Calculated properties

DFT (PBEsol) gives Sb substituting for Ta (site 3 of 3) in Ta5NbN3 [R3] (1 in 20) an electronic density of states near the Fermi level (within about 0.4 eV) of 0.451 states/eV per atom.

mTASK predicts that Co substituting for Fe in FeSi2 [P4/mmm] (25% Co) (remark: doubtful) has an electronic density of states near the Fermi level (within about 0.4 eV) of 0.229 states/eV per atom, a spin polarization P close to the Fermi level of 43.14 %, a total spin magnetic moment of the cell of 1.636 Bohr magnetons and a largest atomic spin magnetic moment of 0.950 Bohr magnetons.

LAK predicts that Al₂In₃Te₆Y [C2/m] has an electronic density of states near the Fermi level (within about 0.4 eV) of 0.186 states/eV per atom.

r2SCAN+SOC gives Ba(Ca) (q = 0) (next to 12 Al, 3 Ba and 1 Ca) in ordered Ba₀.₂₅Ca₀.₇₅Al₂ [R3m] (48-atom supercell) an electronic density of states near the Fermi level (within about 0.4 eV) of 0.476 states/eV per atom.

MS1 gives Sn substituting for Si (site 2 of 2) in Pd2Si [P31m] (1 in 9) an electronic density of states near the Fermi level (within about 0.4 eV) of 0.202 states/eV per atom.

TASK gives Siᵢ (q = 0) in Pd₃SiSr₃ [P-1] (28-atom supercell) an electronic density of states near the Fermi level (within about 0.4 eV) of 0.401 states/eV per atom.

DFT (r2SCAN) predicts that Mo2Re2S5Te3 [Pm] has an electronic density of states near the Fermi level (within about 0.4 eV) of 0.401 states/eV per atom.

DFT (r2SCAN) predicts that Vac(Ru) (q = 0) (11-fold site) in CaP₄Ru₆ [P-6m2] (33-atom supercell) has an electronic density of states near the Fermi level (within about 0.4 eV) of 0.553 states/eV per atom.

hybrid DFT (HSE06) gives Vac(Si) (q = 0) (site 1 of 2) in ordered Mg₀.₅Zn₁.₅RhSi [P3m1] (32-atom supercell) an electronic density of states near the Fermi level (within about 0.4 eV) of 0.201 states/eV per atom.

DFT (PBEsol) predicts that BiLa₄Sb₃Y₄ [I4mm] has an electronic density of states near the Fermi level (within about 0.4 eV) of 1.133 states/eV per atom, a GH of 31.37 GPa, an isotropic Young's modulus in the Voigt–Reuss–Hill (VRH) scheme of 80.13 GPa, a maximum zone-centre phonon frequency ω_max of the modelled cell of 177.6 cm^-1, a mixing energy relative to LaYBi and LaYSb in the P4/nmm structure of 1.185 meV/atom and a Poisson's ratio (Voigt–Reuss–Hill average) of 0.277.

HSEsol predicts that a neutral Ge-on-Si antisite (site 3 of 5) in VW2GeSi5 [I4mm] (36-atom cell) has an electronic density of states near the Fermi level (within about 0.4 eV) of 0.204 states/eV per atom.

WC gives Ca(Ba) (q = 0) in Au₃Ba₂CaSn₄ [P-4m2] (30-atom supercell) an electronic density of states near the Fermi level (within about 0.4 eV) of 0.507 states/eV per atom.

DFT (r2SCAN) gives K(Sr) in BaPtSrZn [R3m] (on 1 of 7 sublattice sites) an electronic density of states near the Fermi level (within about 0.4 eV) of 0.666 states/eV per atom.

DFT (PBEsol) gives Vac(Bi) (q = 0) in BiFe₂NaO₆ [R3] (40-atom supercell) (remark: doubtful: the moment doesn't fit the electron count, so bands are partly filled on this k-mesh) an electronic density of states near the Fermi level (within about 0.4 eV) of 0.399 states/eV per atom, a spin polarization P close to the Fermi level of -7.35 %, a total spin magnetic moment of the cell of 23.8 Bohr magnetons and a largest atomic spin magnetic moment of 2.310 Bohr magnetons.

DFT (r2SCAN) predicts that Ga substituting for Si (site 1 of 4) in HfW2TiSi4 [Pm] (1 in 16) has an electronic density of states near the Fermi level (within about 0.4 eV) of 0.461 states/eV per atom.

MS-PBEl predicts that Ti2NbB4 [Immm] has an electronic density of states near the Fermi level (within about 0.4 eV) of 0.294 states/eV per atom.

r2SCAN+SOC gives AlC₃Ta₂Zr₂ [P3m1] an electronic density of states near the Fermi level (within about 0.4 eV) of 0.313 states/eV per atom.

TASK predicts that Seᵢ (q = 0) in Ni₂Se₃ [R-3c] (30-atom supercell) has an electronic density of states near the Fermi level (within about 0.4 eV) of 0.583 states/eV per atom.

DFT (r2SCAN) gives C₂IrU₂ [I4/mmm] an electronic density of states near the Fermi level (within about 0.4 eV) of 0.915 states/eV per atom, a spin polarization P close to the Fermi level of 69.50 % and a largest atomic spin magnetic moment of 1.150 Bohr magnetons.

DFT (PBEsol) gives Al(Ga) in Cu₂GaGeLa [P4/nmm] (Al doping level: 12.5%) an electronic density of states near the Fermi level (within about 0.4 eV) of 0.416 states/eV per atom.

DFT (PBEsol) gives MoSiV₂ [P4₂/mmc] an electronic density of states near the Fermi level (within about 0.4 eV) of 0.811 states/eV per atom, a GH of 126.9 GPa, an isotropic Young's modulus in the Voigt–Reuss–Hill (VRH) scheme of 321.6 GPa, a C11 of 418.0 GPa, a C12 of 138.3 GPa and a C13 of 132.0 GPa.

DFT (PBEsol) predicts that Vac(Si) (q = 0) in PdSi₂Zr₂ [Immm] (35-atom supercell) has an electronic density of states near the Fermi level (within about 0.4 eV) of 0.641 states/eV per atom.

DFT (r2SCAN) gives Ta(Nb) (q = 0) in NbTa₂Ti₅ [Fmm2] (32-atom supercell) an electronic density of states near the Fermi level (within about 0.4 eV) of 1.247 states/eV per atom.

hybrid DFT (HSE06) gives Cd(Sc) in CuMgNiSc [F-43m] (on 1 of 8 sublattice sites) an electronic density of states near the Fermi level (within about 0.4 eV) of 0.472 states/eV per atom.

hybrid DFT (HSE06) gives AsBiCa₂ [P4/mmm] an electronic density of states near the Fermi level (within about 0.4 eV) of 0.337 states/eV per atom.

HSEsol gives Vac(P) (q = 0) in MnPRb [P4/nmm] (24-atom supercell) an electronic density of states near the Fermi level (within about 0.4 eV) of 0.407 states/eV per atom and a spin polarization P close to the Fermi level of 20.91 %.

r2SCAN+SOC gives Vac(Ti) (q = 0) (site 1 of 2) in Ir₂TaTi₅ [P-4m2] (32-atom supercell) an electronic density of states near the Fermi level (within about 0.4 eV) of 1.098 states/eV per atom.

HISS gives Al₂Ir₂MgNiZr₃ [Amm2] an electronic density of states near the Fermi level (within about 0.4 eV) of 0.502 states/eV per atom.

DFT (r2SCAN) predicts that Ni(Rh) in Al₅Co₄Rh [P4/mmm] (on 1 of 4 sublattice sites) (remark: doubtful) has an electronic density of states near the Fermi level (within about 0.4 eV) of 0.294 states/eV per atom, a spin polarization P close to the Fermi level of 31.02 %, a total spin magnetic moment of the cell of 2.616 Bohr magnetons and a largest atomic spin magnetic moment of 0.778 Bohr magnetons.

r2SCAN+rVV10 predicts that Nb₁₀Sn₇ [P-31m] has an electronic density of states near the Fermi level (within about 0.4 eV) of 0.597 states/eV per atom.

hybrid DFT (HSE06) gives As(Al) (11-fold site) in delta-Al₃Pd₂ (on 1 of 27 sublattice sites) an electronic density of states near the Fermi level (within about 0.4 eV) of 0.206 states/eV per atom.

optB88-vdW predicts that MnCo2Sn [Fm-3m] has an electronic density of states near the Fermi level (within about 0.4 eV) of 0.436 states/eV per atom, a spin polarization P close to the Fermi level of 47.39 % and a largest atomic spin magnetic moment of 3.203 Bohr magnetons. In experiments on it, the ordered moment is 3.6 μB (L2_1, for Mn).